[HSE06 hybrid DFT] lithium- and indium-codoped wurtzite ZnO, with 4.17% and 4.17% of cation sites occupied, respectively, fully relaxed, single Zn₄₄Li₂In₂O₄₈ SQS, single domain (remark: the same calculation in r2SCAN+rVV10 missed its lab check): piezoelectric coefficient d33 = 11.3 pm/V, piezoelectric coefficient d31 = -5.4 pm/V, piezoelectric coefficient d15 = -10.5 pm/V, d33,f of a substrate-clamped film along the c axis = 6.09 pm/V
[HSE06 hybrid DFT] Zn2SnO4 [P4122], Bi on Zn's site, on the 4c site with 4 O neighbours at a mean 1.99 Å: nearest-neighbour Bi–O distance, charge state +3 = 1.98 Å, Bi displacement from the ideal lattice site, charge state +3 = 0.01 Å, nearest-neighbour Bi–O distance, charge state +2 = 2.08 Å, Bi displacement from the ideal lattice site, charge state +2 = 0.02 Å, nearest-neighbour Bi–O distance, charge state +1 = 2.15 Å, Bi displacement from the ideal lattice site, charge state +1 = 0.01 Å
[optB88-vdW//rev-vdW-DF2] adsorbed layer of NO on Si-terminated TaSi₂(10-12), slab cell with a surface area of 1.53 nm² (remark: not checked against measurements; the surface itself rearranges; at best metastable in rev-vdW-DF2; the program warned about an electronic state): average binding energy per adsorbate at 9.8 per nm², with negative meaning bound = -2.14 eV
[DD-RSH-CAM] tetragonal hafnia (HfO₂) [#137], Bi substituting for Hf: nearest-neighbour Bi–O distance, charge state +1 = 2.03 Å, Bi displacement from the ideal lattice site, charge state +1 = 0.01 Å, nearest-neighbour Bi–O distance, charge state -1 = 2.29 Å, Bi displacement from the ideal lattice site, charge state -1 = 0.00 Å
[HSE06 on r2SCAN geometries] underdense amorphous InGaZnO₄ of density 5.24 g/cm³, Zn atom (bonded to 4 O at 1.92 to 2.01 Å), melt-quench model no. 1, without defects (remark: such values missed their lab check; a learned potential made the glass; the sign means little, as η is near 1): ⁶⁷Zn quadrupolar coupling constant C_Q = 21.0 MHz
[r2SCAN+rVV10] shorted PbTiO₃ FeCAP (P4mm phase, (001) orientation) with SrO-terminated SrRuO₃(001) on both sides, 17 cation planes thick, ending in TiO2, cubic perovskite SrRuO3 strained to fit the film, abrupt single-domain model, with Hf in place of all the outermost cations at its top interface, polarized away from the top interface (remark: not checked against measurements; carriers spilled into the film in r2SCAN+rVV10, so barriers and fields reflect a pinned band edge, not the interface): polarization perpendicular to the film for the geometry of its central layers, taken at zero electric field = 64.9 μC cm⁻²
[r2SCAN+rVV10 on rev-vdW-DF2 geometries] (0001) plane of low quartz (α-SiO₂) with a silanol number of 9.7 OH/nm² (all geminal), ordered monolayer of the silanetriol C2H8O3Si (O-H* + R-Si(OH)3 → O-Si(OH)2R* + H2O, R = ethyl), 4.87 molecules/nm², 1 per cell (remark: this kind of calculation missed its lab check; such changes were mostly too negative; the silanes aren't cross-linked): change in work function after coating, taken as the vacuum-level step with band bending neglected = -0.97 eV
[transition-state theory on optB88-vdW//r2SCAN+rVV10 (no better than guessing on published processes)] adsorbate-free Ru(0001) against model SiOCH (methylated a-SiO₂, 2.8 Si-bound CH₃ and 1.4 OH per square nanometre), initial uptake of bis(ethylcyclopentadienyl)ruthenium after the inhibitor 1,2-ethanedithiol (100 Pa; a layer with a one-molecule gap in each cell wherever it stays), P_prec = 10 Pa (remark: r2SCAN+rVV10 missed its lab check on sticking probabilities; first steps on ideal surfaces, not a film's selectivity; one patch of a glass that a learned potential made; the slab may have a lower form; this approach missed its lab check on selectivity; uptake on Ru(0001) may be too high; uptake on SiOCH may be too high): log10 of the ratio of the uptake rate on Ru(0001) to that on SiOCH at 250 °C = 14.7, log10 of the ratio of the uptake rate on Ru(0001) to that on SiOCH at 350 °C = 12.3
[PBE0-D3(BJ)//ωB97X-D3(BJ)] the gas-phase dissociative electron attachment e⁻ + MoCl5(SMe2) → MoCl4(SMe2)⁻ + Cl (remark: not checked against measurements): thermochemical threshold E_th(0 K) = -0.88 eV
[CCSD(T)//PBE0-D3(BJ)] gas-phase reaction SiH3(StBu) → SiH2 + tBuSH (remark: not checked against measurements): ΔH_298K for the reaction = 272.0 kJ/mol
[r2SCAN+rVV10] TeEt2 adsorbed on hydroxylated α-Al2O3(0001), with 15.3 bridging OH per nm², adsorbed as the whole molecule, 0.73 per square nanometre (remark: not checked against measurements): E_ads (negative for stable adsorption) = -0.69 eV
[ωB97M-V/SMD//B3LYP-D4] the aqueous cleavage of the Ge-Ge bond of GeH2(OH)-GeH3 (a cluster model of germanium) by HF2⁻, 3 further explicit waters, etchant at 1 mol/L, direct path with no adduct (remark: this method missed its lab check; the vibrations don't confirm a saddle): electronic energy of the first transition state relative to the separated reactants (Ge-F forms and Ge-Ge breaks) = 64.4 kJ/mol
[r2SCAN on HSE06 geometries] tetragonal hafnium silicate (HfSiO₄) [#141], H interstitial, charge 0, spin 1/2, about C2 symmetry, nucleus: O with 1 Si at 1.64 Å and 2 Hf at 2.14 to 2.21 Å, 2.04 Å from the atom with the most spin, mean of 2 alike (remark: this charge is never the stable one): ∫(ρ↑ − ρ↓) dV over the atom's Voronoi cell = 0.061 electrons
[HSE06 hybrid DFT] monoclinic (P21/c) HfO2 with Gd on 6.25% of the cation sites and F on 3.12% of the anion sites, stress-free, one quasi-random Hf30Gd2O62F2 cell (remark: not checked against measurements; 4f levels left out): computed E_gap (counting any defect levels) = 5.81 eV
[r2SCAN + Boltzmann transport] H adatom on fcc Al(100), one per surface cell, surface area per cell: 128 Å² (remark: this method missed its lab check): non-specularity 1 − p of electron scattering (0 if specular) = 0.170, resistivity increase due to surface scattering times film thickness, per surface, for thick films = 1.92 μΩ cm nm, diffuse-scattering cross-section of a single defect = 12.3 Å², Δ(ρd) at 1 defect/nm², relative to the clean surface = 1.39 μΩ cm nm
[harmonic transition-state theory on RPBE//rev-vdW-DF2] the reaction C2H6* → C2H5* + H* on Si-terminated NiSi2(111) (remark: the reactant is unbound in this method, so this means little): log10(k_f/s⁻¹) at 200 °C = -6.4, log10(k_f/s⁻¹) at 300 °C = -3.4, log10(k_f/s⁻¹) at 400 °C = -1.2
[r2SCAN on r2SCAN+rVV10 geometries] pristine cobalt (0001) substrate, surface Co atom (bonded to H and 9 Co, and to S of the adsorbate; 0.2 Å above the adsorbate-free surface's top heavy atom; one of 2 alike) beside reacted H2S (split into S (on Co) and 2 × H (on Co)), surface coverage 1.19 nm⁻² (remark: other products may be lower): atoms-in-molecules (AIM) charge on Co in the ground state = 0.19 e, Bader charge of Co with the core hole (hole charge included) = 0.05 e, local spin magnetic moment on Co in the ground state = 1.70 Bohr magnetons, m_spin at the Co site (core hole present) = 0.35 Bohr magnetons
[r2SCAN meta-GGA] amorphous oxide with a metal composition of In:Ga:Zn = 2:1:2, Zn atom (bonded to 4 O; 3.74 Å from the defect) at an O vacancy holding one H (charge +1; as H on metal; the missing O was bonded to 1 In, 1 Ga and 1 Zn; nearest metals Ga at 1.6 Å, Zn at 2.0 Å, In at 2.4 Å, Zn at 3.5 Å and Zn at 3.7 Å) (remark: not checked against measurements; a learned potential made the glass; without the cell's charged background, about 0.2 eV higher per unit of positive charge; with the core hole its sign may differ): Zn 1s binding energy shift without final-state effects, relative to the Zn average in the defect-free film = -0.13 eV, initial-state ΔBE(Zn 1s) vs. the same atom without the defect = 0.04 eV
[r2SCAN meta-GGA] hcp Ru(0001) / C40 NbSi2(0001) junction, bottom-to-top order, commensurate at 3:1 surface unit cells, ≤1.2% strain, close-packed directions aligned (remark: an idealized interface; a lower structure may exist): Bader charge per area on the lower Ru (positive = electron loss) = -4.3 e/nm², net Bader charge per area of the upper NbSi₂ = 4.3 e/nm²
[r2SCAN + SOC] hexagonal Ta₅N₆ [#193], r2SCAN-optimized geometry: ρλ along the a axis at constant λ = 22.5 ×10⁻¹⁶ Ω m², ρ₀λ product along c (constant mean free path approximation) = 14.4 ×10⁻¹⁶ Ω m², ratio λ/⟨σ⟩ of mean free path to direction-averaged conductivity (constant λ) = 19.0 ×10⁻¹⁶ Ω m²
[r2SCAN + Boltzmann transport with a constant mean free path] rhombohedral Zn₁₇Y₂ [#166], r2SCAN-optimized geometry (remark: this method missed its lab check; the mean Hall coefficient's sign depends on the scattering that is assumed; may not be converged; the bands' parts of the mean Hall coefficient nearly cancel, so unequal scattering could change even its sign): ordinary low-field Hall coefficient R_H for B ∥ a at 295 K (negative for electrons) = 0.659 ×10⁻¹⁰ m³/C, low-field ordinary Hall coefficient R_H at 295 K for B ∥ c = 2.21 ×10⁻¹⁰ m³/C, orientationally averaged weak-field ordinary Hall coefficient at 295 K = 1.18 ×10⁻¹⁰ m³/C
[r2SCAN meta-GGA] magnesium- and zirconium-codoped wurtzite AlN, with 8.33% and 8.33% of cation sites occupied, respectively, (0001) growth plane, -1% biaxial strain, disorder represented by a single quasi-random Al₄₀Mg₄Zr₄N₄₈ supercell (remark: not checked against measurements): ε_11^S (static, ⊥ c) = 8.49, clamped static relative permittivity along the c axis = 10.86
[harmonic transition-state theory on r2SCAN+rVV10//rev-vdW-DF2] reaction Ti(CH3NCH2)(N(CH3)2)2(Cp)* → Ti(N(CH3)2)2(Cp)* + CH3NCH2* on Si-terminated C54-TiSi2(111) (remark: the same calculation in rev-vdW-DF2 missed its lab check on barriers): log10(k_f/s⁻¹) at 200 °C = -3.8, log10(k_f/s⁻¹) at 300 °C = -0.8, log10(k_f/s⁻¹) at 400 °C = 1.2, log10 of the backward rate constant in site⁻¹ s⁻¹ at 300 °C and unit coverages = -8.7
[HSE06 hybrid DFT] dangling bond on a silicon atom with two Si and one O nearest neighbors, in the vicinity of the interface of the Si(001)/SiO₂/HfO₂ stack, d = 0.6 Å into Si, interface 1: upper Si(001)/SiO₂ (remark: one site in one model; this method failed its lab check): effective correlation energy U_eff at charge state 0 = 0.95 eV